r²SCAN+rVV10 run on BaNi2Sb2 (space group C2/m) finished: density = 7.30 g/cm³, cohesive energy = 4.14 eV/atom, states at Fermi level = 0.634 per eV per atom